First-principles data

B2 AlPd
functional: GGA-PBEsol
remark: without LO-TO splitting
top optical phonon: 239 cm-1

MnAg in R-3m
functional: PET-OMat-S (machine-learned potential)
remark: not the ground state; without LO-TO splitting
top optical phonon: 206 cm-1